DFT results

Formula	Method	Remark	Result
amorphous Al68Si27Y5 oxide	a learned potential	-	density 2.855 g/cm³; number density 80.154 atoms/nm³; mean coordination of the cations 4.394
glassy Ni-B (19 at.% B, balance Ni)	r2SCAN	a learned potential made the glass	density 8.48 g/cm³
amorphous Al57Sr43 oxide	r2SCAN+rVV10	a learned potential made the glass	density 3.67 g/cm³
tantalum barium titanium tungsten oxide glass (Ta₀.₅₂Ba₀.₁₉Ti₀.₁₇W₀.₁₂O₂.₁₉)	r2SCAN+rVV10	a learned potential made the glass	density 6.50 g/cm³